Simulation summary

r2SCAN+rVV10 run on Mo(110) on ZrO2(210) (polar orthorhombic hafnia structure) finished: spacing = 1.89 Å
r2SCAN+rVV10 run on tetragonal zirconia-type ZrO2 (001) with a Pt (111) overlayer finished: spacing = 1.98 Å
r2SCAN+rVV10 run on Sr-ended SrHfO3 (101) with a Re (0001) overlayer finished: spacing = 2.63 Å
r2SCAN+rVV10 run on rutile-type TiO2 (110) with a Sn (100) overlayer finished: spacing = 2.16 Å
r2SCAN+rVV10 run on Ag(111) on CaZrO3(001) (orthorhombic perovskite structure) finished: spacing = 2.21 Å
r2SCAN+rVV10 run on β-gallia-type Ga2O3 (010) with an In (101) overlayer finished: spacing = 2.13 Å
r2SCAN+rVV10 run on SnO2 (110) with a Ni (001) overlayer finished: spacing = 1.50 Å
r2SCAN+rVV10 run on CaF2 (111) with a Zn (0001) overlayer finished: spacing = 2.71 Å